Simulation summary

With DFT-PBEsol, we obtain for germanium on the zinc site (Ge(Zn)) in ZnTe (neutral charge state) (remark: from a small supercell, whose images affect the defect strongly) a Ge-Te bond length (4 nearest Te atoms) of 2.83 Å and a Ge–Te stretching force constant for the 4 nearest Te neighbors of 3.8 eV/Å².